DFT results

At the PBEsol, harmonic level, Pd₂InAl [Fm-3m] shows a softest optical mode frequency at q = 0 in GGA-PBEsol (negative if unstable) of 108 cm^-1, a GGA-PBEsol frequency of the top Gamma-point phonon excluding the LO shift of 214 cm^-1, a PBEsol frequency of the softest cell-doubling mode (negative values denote imaginary modes) of 28 cm^-1, an ω of the most unstable phonon (PBEsol, imaginary given as negative, 0 if none) of 0 cm^-1, a maximum lattice vibrational frequency at the PBEsol level of 248 cm^-1 and a PBEsol mean phonon frequency ⟨ω⟩ of 137 cm^-1.
At the PBEsol, harmonic level, ThTiO₄ [I4₁/a] shows a softest optical mode frequency at q = 0 in GGA-PBEsol (negative if unstable) of 112 cm^-1, a GGA-PBEsol frequency of the top Gamma-point phonon excluding the LO shift of 740 cm^-1, a PBEsol frequency of the softest cell-doubling mode (negative values denote imaginary modes) of 50 cm^-1, a PBEsol minimum phonon frequency ω_min (negative if imaginary, otherwise set to 0) of 0 cm^-1, a maximum lattice vibrational frequency at the PBEsol level of 796 cm^-1 and a PBEsol mean phonon frequency ⟨ω⟩ of 340 cm^-1.
At the PBEsol, harmonic level, KMg₄As₃ [P4/mmm] (element: K) shows a softest optical mode frequency at q = 0 in GGA-PBEsol (negative if unstable) of 42 cm^-1, a GGA-PBEsol frequency of the top Gamma-point phonon excluding the LO shift of 309 cm^-1, a PBEsol frequency of the softest cell-doubling mode (negative values denote imaginary modes) of 8 cm^-1, a PBEsol minimum phonon frequency ω_min (negative if imaginary, otherwise set to 0) of 0 cm^-1, a maximum lattice vibrational frequency at the PBEsol level of 369 cm^-1 and a PBEsol mean phonon frequency ⟨ω⟩ of 173 cm^-1.
According to PBEsol, harmonic, RbAc2CuTeSe3 [Cmcm] (element: Cu) has a softest optical mode frequency at q = 0 in GGA-PBEsol (negative if unstable) of 25 cm^-1, a GGA-PBEsol frequency of the top Gamma-point phonon excluding the LO shift of 203 cm^-1, a PBEsol frequency of the softest cell-doubling mode (negative values denote imaginary modes) of 16 cm^-1, a PBEsol minimum phonon frequency ω_min (negative if imaginary, otherwise set to 0) of 0 cm^-1, a maximum lattice vibrational frequency at the PBEsol level of 208 cm^-1 and a PBEsol mean phonon frequency ⟨ω⟩ of 98 cm^-1.
At the PBEsol, harmonic level, TiTc₂Sb [Fm-3m] (element: Sb) shows a softest optical mode frequency at q = 0 in GGA-PBEsol (negative if unstable) of 208 cm^-1, a GGA-PBEsol frequency of the top Gamma-point phonon excluding the LO shift of 219 cm^-1, a PBEsol frequency of the softest cell-doubling mode (negative values denote imaginary modes) of 106 cm^-1, a PBEsol minimum phonon frequency ω_min (negative if imaginary, otherwise set to 0) of 0 cm^-1, a maximum lattice vibrational frequency at the PBEsol level of 267 cm^-1 and a PBEsol mean phonon frequency ⟨ω⟩ of 191 cm^-1.
According to PBEsol, harmonic, ScHfAl₃C₄ [P6₃mc] has a softest optical mode frequency at q = 0 in GGA-PBEsol (negative if unstable) of 58 cm^-1, a GGA-PBEsol frequency of the top Gamma-point phonon excluding the LO shift of 794 cm^-1, a PBEsol frequency of the softest cell-doubling mode (negative values denote imaginary modes) of 38 cm^-1, a PBEsol minimum phonon frequency ω_min (negative if imaginary, otherwise set to 0) of 0 cm^-1, a maximum lattice vibrational frequency at the PBEsol level of 824 cm^-1 and a PBEsol mean phonon frequency ⟨ω⟩ of 415 cm^-1.
At the PBEsol, harmonic level, NaLi₃(SO₄)₂ [P-3] shows a softest optical mode frequency at q = 0 in GGA-PBEsol (negative if unstable) of 61 cm^-1, a GGA-PBEsol frequency of the top Gamma-point phonon excluding the LO shift of 1178 cm^-1, a PBEsol frequency of the softest cell-doubling mode (negative values denote imaginary modes) of 35 cm^-1, a PBEsol minimum phonon frequency ω_min (negative if imaginary, otherwise set to 0) of 0 cm^-1, a maximum lattice vibrational frequency at the PBEsol level of 1242 cm^-1 and a PBEsol mean phonon frequency ⟨ω⟩ of 457 cm^-1.
According to PBEsol, harmonic, Rb₂LiCrF₆ [Fm-3m] has a softest optical mode frequency at q = 0 in GGA-PBEsol (negative if unstable) of 104 cm^-1, a GGA-PBEsol frequency of the top Gamma-point phonon excluding the LO shift of 508 cm^-1, a PBEsol frequency of the softest cell-doubling mode (negative values denote imaginary modes) of 59 cm^-1, a PBEsol minimum phonon frequency ω_min (negative if imaginary, otherwise set to 0) of 0 cm^-1, a maximum lattice vibrational frequency at the PBEsol level of 554 cm^-1 and a PBEsol mean phonon frequency ⟨ω⟩ of 236 cm^-1.
According to PBEsol, harmonic, BaAgCu₃Se₃ [Cmcm] (element: Cu) has a softest optical mode frequency at q = 0 in GGA-PBEsol (negative if unstable) of 26 cm^-1, a GGA-PBEsol frequency of the top Gamma-point phonon excluding the LO shift of 282 cm^-1, a PBEsol frequency of the softest cell-doubling mode (negative values denote imaginary modes) of 15 cm^-1, a PBEsol minimum phonon frequency ω_min (negative if imaginary, otherwise set to 0) of 0 cm^-1, a maximum lattice vibrational frequency at the PBEsol level of 287 cm^-1 and a PBEsol mean phonon frequency ⟨ω⟩ of 118 cm^-1.
At the PBEsol, harmonic level, Mg₂PtBe [P6₃/mmc] (element: Pt, at: M) shows a softest optical mode frequency at q = 0 in GGA-PBEsol (negative if unstable) of 73 cm^-1, a GGA-PBEsol frequency of the top Gamma-point phonon excluding the LO shift of 446 cm^-1, a PBEsol frequency of the softest cell-doubling mode (negative values denote imaginary modes) of -32 cm^-1, a PBEsol minimum phonon frequency ω_min (negative if imaginary, otherwise set to 0) of -32 cm^-1, a maximum lattice vibrational frequency at the PBEsol level of 457 cm^-1 and a lowest phonon frequency at the M point (PBEsol, negative values denote imaginary modes) of -32 cm^-1.
According to PBEsol, harmonic, Mg₂InGa [Fm-3m] has a softest optical mode frequency at q = 0 in GGA-PBEsol (negative if unstable) of 75 cm^-1, a GGA-PBEsol frequency of the top Gamma-point phonon excluding the LO shift of 185 cm^-1, a PBEsol frequency of the softest cell-doubling mode (negative values denote imaginary modes) of -17 cm^-1, an ω of the most unstable phonon (PBEsol, imaginary given as negative, 0 if none) of -17 cm^-1 and a maximum lattice vibrational frequency at the PBEsol level of 220 cm^-1.
At the PBEsol, harmonic level, calcium pernitride [I4/mmm] shows a softest optical mode frequency at q = 0 in GGA-PBEsol (negative if unstable) of 275 cm^-1, a GGA-PBEsol frequency of the top Gamma-point phonon excluding the LO shift of 1560 cm^-1, a PBEsol frequency of the softest cell-doubling mode (negative values denote imaginary modes) of 79 cm^-1, a PBEsol minimum phonon frequency ω_min (negative if imaginary, otherwise set to 0) of 0 cm^-1, a maximum lattice vibrational frequency at the PBEsol level of 1560 cm^-1 and a PBEsol mean phonon frequency ⟨ω⟩ of 380 cm^-1.